Computed values

| Compound | System | Functional | Remark | Initial-state oxygen 1s core-electron binding energy minus its mean value in the film without defects [eV] | Defect-induced initial-state shift in the O 1s binding energy of the same atom [eV] |
|---|---|---|---|---|---|
| non-crystalline InGaZnO₄ formed by cooling at 270 kelvin per picosecond | O atom (bonded to 1 In, 1 Ga and 2 Zn; 2.49 Å from the defect) at an O vacancy holding one H (charge +1; as H on metal; the missing O was bonded to 2 In and 2 Ga; nearest metals Ga at 1.8 Å, In at 2.1 Å, Ga at 2.3 Å, In at 2.5 Å and In at 3.6 Å) | r2SCAN | not checked against measurements; a learned potential made the glass; without the cell's charged background, about 0.2 eV higher per unit of positive charge; with the core hole its sign may differ | 0.46 | 0.68 |